Computed values

Sn ad-cluster of 6 atoms on Ru(0001), lowest heaped or upright form
functional: r²SCAN+rVV10
min. d(Sn–Sn), intracluster: 2.94 angstrom
shortest distance to a surface Ru atom: 2.62 angstrom
total Bader charge of the cluster: 1.28 e
m_s of the cluster (Hirshfeld, net): 0.0 Bohr magnetons
cluster–support adhesion energy, E_adh (gas-phase cluster fixed in the adsorbed geometry as reference, positive for binding): 14.34 eV

CHC(O)CF(O)O* → CHC(O)CFO* + O* on Cu(111)
functional: RPBE//rev-vdW-DF2
forward activation barrier from the adsorbed reactant: 0.21 eV

gas-phase reaction Ga(OtBu)3 + H2O → Ga(OH)(OtBu)2 + tBuOH
functional: PBE0-D3(BJ)
remark: not checked against measurements; the saddle lies below the separated products; the reactants first form a complex; the barrier from the reactants' complex may be much higher
Δ‡H (one step, 298 K, from separated reactants): -39.2 kJ/mol
activation entropy at 298 K and 1 bar for a single step, relative to separated reactants: -150 J/(mol K)

one NH3 molecule on free-standing monolayer h-BN with a triangular nine-atom hole (six B and three N) whose 9 rim atoms each carry one H, at the transition state for passing through
functional: r²SCAN+rVV10
guest harmonic frequency ω (highest mode, sheet held rigid): 3559 cm^-1
harmonic vib. freq. of the guest (2nd highest, frozen host): 3549 cm^-1
harmonic vib. freq. of the guest (3rd highest, fixed host): 3427 cm^-1
adsorbate harmonic frequency with the sheet frozen (4th highest mode): 1657 cm^-1
adsorbate harmonic frequency with the sheet frozen (5th highest mode): 1644 cm^-1
adsorbate harmonic frequency with the sheet frozen (6th highest mode): 1098 cm^-1

H/Si(001)-(2×1) with ε∥ = −3.0%, reaction GeH4(g) + H* → GeH3* + H2(g) (exchange with a surface group; the two bonds swap partners) at a surface Si atom, 2.22 nm² cell
functional: r²SCAN+rVV10
remark: not checked against measurements; a lower path may exist
activation energy from the adsorbed state: 2.59 eV
E_TS relative to separated reactants: 2.43 eV
E_b,rev referenced to the adsorbed products: 2.76 eV
max(E_j − E_i) over all states i and later states j of the reaction path, including the desorbed state: 2.59 eV

amorphous oxide of In and Ga in the atomic ratio 3:1, In atom (neighbours O at 2.10, 2.15, 2.15 and 2.21 Å; nearest metal In at 2.90 Å; 4.79 Å from the defect) with the most spin in its sphere at an O vacancy holding one H (charge 0; as H on metal; the missing O was bonded to 2 In and 2 Ga; nearest metals Ga at 2.0 Å, In at 2.3 Å, Ga at 2.4 Å, In at 2.4 Å and Ga at 3.4 Å)
functional: HSE06 on r²SCAN geometries
remark: a learned potential made the glass; it may ionize in a larger cell; this form is never the stable one in HSE06
l = 0 component of the spin population in the atom's PAW augmentation sphere: 0.143 electrons
p-electron spin moment of the atom within its PAW sphere: 0.096 electrons
d component of the site-projected spin magnetisation (PAW sphere): 0.007 electrons

Sr-doped tetragonal (P42/nmc) Hf0.5Zr0.5O2 with Sr on 3.12% of cation sites and compensating vacancies on 1.56% of O sites, clamped to the polar phase's (111) plane at +2% biaxial strain, in its own lowest orientation, one quasi-random Zr16Hf15SrO63 cell
functional: GGA-PBEsol
remark: not checked against measurements; the tetragonal cell is distorted, and is tetragonal only on average
smallest pseudocubic lattice constant: 5.099 angstrom
intermediate pseudo-cubic cell parameter: 5.109 angstrom
longest pseudocubic lattice constant: 5.215 angstrom

one B atom filling a single Ni vacancy 2.1 Å beneath the Al/Ni-terminated (110) facet of NiAl, B relaxes off the site
functional: rev-vdW-DF2
remark: this method missed its lab check on pure metals
substitution energy ΔE_sub (B source: BH3 gas minus 3/2 H2, Ni sink: bulk ferromagnetic Ni): 1.26 eV
ΔE_seg (this site minus the equivalent site at 4.2 Å depth): -0.44 eV

O-vacancy defect in an a-Ga-Zn-O film composition of Ga:Zn = 2:1 (atomic), mean over sites
functional: HSE06 (relaxed in HSE06) + transition-state theory with r²SCAN prefactors
remark: a learned potential made the glass; not checked against measurements
order of magnitude (log10) of the per-second rate of the vacancy's lowest-barrier move at 100 °C, charge state +2: 2.4
order of magnitude (log10) of the per-second rate of the vacancy's lowest-barrier move at 250 °C, charge state +2: 5.5
order of magnitude (log10) of the per-second rate of the vacancy's lowest-barrier move at 400 °C, charge state +2: 7.2

the gas-phase reaction HF + cyclo[NHSiH2NHSiH2] → NH2SiH2NHSiH2F, second reactant: a molecular model of a silazane ring of two Si; surface modeled: silicon nitride
functional: CCSD(T)//ωB97X-D3(BJ)
remark: not checked against measurements; a structure keeps a stray imaginary mode
Δ‡H at 298 K (singlet PES, referenced to separated reactants): 42.4 kJ/mol

bare molybdenum(110), MoCl5 adsorbed on a full inhibitor layer of butanal (bound by butanal → C4H7O* + ½ H2; 5.9 per nm²), less one molecule per cell,, 1.54 nm² cell
functional: transition-state theory on rev-vdW-DF2//r²SCAN+rVV10
remark: not checked against measurements; each molecule is taken to wait as the bound ion; the adsorbed precursor is ionized, so this holds only at about one per cell; with estimated vibrations
Arrhenius E_des for intact molecular desorption at 400 °C: 1.25 eV
log10 k_des (k_des in s⁻¹) for desorption of the intact molecule at 250 °C: 4.7
log10 k_des (k_des in s⁻¹) for desorption of the intact molecule at 400 °C: 7.5
log10 k_des (k_des in s⁻¹) for desorption of the intact molecule at 550 °C: 9.1

zinc-blende AlAs [F-43m], interstitial Zn, charge +2, no free-carrier scattering, 1e20 defects/cm³
functional: r²SCAN + T-matrix and Boltzmann transport
remark: this method missed its lab check on dopants that give free carriers; the defect's scattering is probably a little low
reduction in lattice thermal conductivity at 300 K: 62 %
defect-induced thermal resistivity at 300 K: 16 m K/kW

orthorhombic Pt2Mo [Immm], (001) top surface, current in that plane and perpendicular to [100], single crystal with fully diffuse surfaces
functional: PBEsol + a Boltzmann size-effect model
remark: not checked against measurements; its bulk resistivity comes from a calculation that missed its lab check; the lattice has imaginary phonons at 295 K in one or more functionals
resistivity of a 5 nm wide square wire at 295 K: 42.1 uOhm cm
resistivity of a 10 nm wide square wire at 295 K: 29.5 uOhm cm
resistivity of a 20 nm wide square wire at 295 K: 23.2 uOhm cm

m-HfO2(-111) chlorinated to 9.2 Cl per nm², reaction Hf* + 4 Cl* + THF(g) → Hf vacancy + HfCl4(THF)(g) at a top Hf atom (originally bonded to 4 O and 3 Cl), 1.31 nm² cell
functional: r²SCAN+rVV10
remark: not checked against measurements; includes the strain of a crowded layer; may include a rearrangement of the surface
overall reaction energy, normalised to the number of atoms removed: 0.52 eV

gaseous COBr2, name: carbonyl bromide
functional: PBE0-D3(BJ)//ωB97X-D3(BJ)
remark: not checked against measurements
adiabatic ionisation energy (cation relaxes to weakly associated fragments): 10.63 eV
vertical electron affinity (VEA): 0.25 eV
adiabatic EA: 1.85 eV
vertical electron detachment energy of the anion: 3.79 eV

otherwise clean Si(001)-2×1 with rebonded SB steps, reaction Br* + H* → HBr(g) (recombinative desorption) at two neighbouring rebonded atoms at a step's foot (Ge-Br and Ge-H), 4.73 nm² cell
functional: rev-vdW-DF2//r²SCAN+rVV10
remark: r2SCAN+rVV10 missed its lab check on barriers; a structure isn't fully relaxed; no saddle was found; the steps were kept buckled, though a level form with spins is lower in some methods
barrier height: 1.97 eV

low-cristobalite SiO2(101) with 4.9 single silanol groups per square nanometre, reaction O-Si(SiCl3)Cl2* + H2O → O-Si(SiCl3)Cl(OH)* + HCl (co-reactant's ligand exchange; following O-H* + Si2Cl6 → O-Si(SiCl3)Cl2* + HCl; the grafted Si is bonded to one O of the surface; SiCl3 = trichlorosilyl), 1.63 nm² cell
functional: transition-state theory on HSE06-D3(BJ)//r²SCAN+rVV10
remark: r2SCAN+rVV10 missed its lab check on barriers
decadic logarithm of the rate per available site in 1/s, from the gas phase over the barrier, at 1 Torr and 100 °C: 1.5
decadic logarithm of the rate per available site in 1/s, from the gas phase over the barrier, at 1 Torr and 200 °C: 1.6
decadic logarithm of the rate per available site in 1/s, from the gas phase over the barrier, at 1 Torr and 300 °C: 1.7
decadic logarithm of the rate per available site in 1/s, from the gas phase over the barrier, at 1 Torr and 400 °C: 1.8
log10(k/s⁻¹) from the adsorbed state at 100 °C: 4.8
log10(k/s⁻¹) from the adsorbed state at 200 °C: 6.4

a-MgSiO3, reaction Si-O + H2O → Si-OH + H-O of one molecule with one Si-O bond, at one 1.6 Å bond picked for a low transition state, with the attacked Si bonded to 4 O, and the leaving O to 1 Si and 3 Mg at angles of 116°, 118° and 139° to the bond
functional: transition-state theory on r²SCAN+rVV10
remark: not checked against measurements; a learned potential made the glass; other bonds change too; includes the molecule's move from another atom, where it may react more easily; rough, as the saddle's unstable mode wasn't resolved; the attacked bond doesn't fully break; no tunnelling or back reaction
pre-exponential factor including the ZPE term at 25 °C (log10 of the value in s⁻¹): 13.4
pre-exponential factor including the ZPE term at 400 °C (log10 of the value in s⁻¹): 13.4
pre-exponential factor including the ZPE term at 900 °C (log10 of the value in s⁻¹): 13.4

the intrinsic stacking fault on (1 1 1) with displacement vector 1/6[1 1 -2] in fcc Rh
functional: LAK + Landauer transport
remark: the same calculation in r2SCAN missed its lab check
specific resistance: 0.0967 fΩ m²
⟨R⟩, average electron reflection probability: 17.8 %
Landauer conductance per unit cross-sectional area: 1.839 ×10¹⁵ S/m²

amorphous oxide of In and Ga in the atomic ratio 1:5, O atom (bonded to 3 Ga; 2.38 Å from the defect) at interstitial H (charge -1; as H on metal; nearest metals Ga at 1.5 Å, Ga at 2.8 Å, Ga at 3.1 Å, Ga at 3.3 Å and In at 3.4 Å)
functional: LAK on r²SCAN geometries
remark: such values missed their lab check; a learned potential made the glass; usually not the lowest form at this charge
¹⁷O quadrupole coupling constant (C_Q): 5.81 MHz

gaseous IrH3⁺, doublet, cation of: iridium trihydride
functional: ωB97X-D3(BJ)
harmonic wavenumber of normal mode 1 of 6 in order of increasing frequency: 560 cm^-1
harmonic wavenumber of normal mode 2 of 6 in order of increasing frequency: 652 cm^-1
harmonic wavenumber of normal mode 3 of 6 in order of increasing frequency: 928 cm^-1
harmonic wavenumber of normal mode 4 of 6 in order of increasing frequency: 2444 cm^-1
harmonic wavenumber of normal mode 5 of 6 in order of increasing frequency: 2468 cm^-1
harmonic wavenumber of normal mode 6 of 6 in order of increasing frequency: 2482 cm^-1

unsupported 4-cation-layer slab model of the rutile (P42/mnm) GeO2 (110) surface, 2×1 cell, with 4 H2O taken up on each face per 36 Å² cell
functional: PBEsol on r²SCAN+rVV10 geometries
remark: not checked against measurements; some molecules are loosely bound and turn easily; sensitive to the arrangement of H
absolute vacuum-level difference between the two surfaces: 0.01 eV

reaction CHCHC* → CHC* + CH* on Ni-terminated δ-Ni2Si(100) (axes b < a < c)
functional: harmonic transition-state theory on optB88-vdW//rev-vdW-DF2
remark: the same calculation in rev-vdW-DF2 missed its lab check on barriers
log10 of the forward rate constant in s⁻¹ at 200 °C: -5.8
log10 of the forward rate constant in s⁻¹ at 300 °C: -2.4
log10 of the forward rate constant in s⁻¹ at 400 °C: 0.1
log10 k_b (s⁻¹ per site, unit coverages) at 300 °C: 5.1

amorphous indium gallium zinc oxide with an atomic ratio of In:Ga:Zn = 2:1:2, In atom (neighbours O at 2.11, 2.19, 2.20, 2.20, 2.21 and 2.62 Å; nearest metal Zn at 3.09 Å; 4.89 Å from the defect) at an O vacancy (charge +1; the missing O was bonded to 2 In and 2 Zn; nearest metals In at 2.3 Å, In at 2.3 Å, Zn at 2.7 Å, Zn at 3.1 Å and In at 3.7 Å)
functional: LAK on r²SCAN geometries
remark: not checked against measurements; a learned potential made the glass; it may ionize in a larger cell; the isotropic part lacks core polarization; this form is never the stable one in HSE06
¹¹⁵In isotropic hyperfine coupling constant: 236 MHz
A_min(¹¹⁵In) (hyperfine principal value of smallest magnitude): 233 MHz
principal value of A(¹¹⁵In) with the second-largest magnitude: 234 MHz
A_max(¹¹⁵In) (hyperfine principal value of largest magnitude): 242 MHz